Computed values

LDA on r2SCAN+rVV10 geometries run on Ru/o-ZrO2/Ru stack in short circuit ((111)-oriented Pca2_1 film, (0001)-oriented metal), 6 cation planes thick, hcp Ru strained to fit the film, abrupt single-domain model, polarization counted from cubic fluorite, with 1/2 O removed and 1/2 N added for each outermost cation at its top interface, polarized toward the top interface (remark: not checked against measurements) finished: ΔΦ_Bn (top interface, vs. stoichiometric interface) = -0.35 eV
PBEsol on r2SCAN+rVV10 geometries run on a shorted capacitor of wurtzite Al0.67Sc0.33N (0001) between Mo(110) electrodes, 8 cation planes thick, ordered alloy with zigzag chains of the rarer cation, bcc Mo strained to fit the film, single domain, with 1/3 O added for each outermost cation at its top interface, polarized away from the top interface (remark: not checked against measurements; an interface reacted) finished: ΔΦ_Bn (top interface, vs. stoichiometric interface) = 0.31 eV